First-principles data

Hf3Sn2S3Se7 in P3m1, Sb substituting for S (site 2 of 3), 1 in 9 / r2SCAN+D3(BJ)-ATM / substitution energy 3.57 eV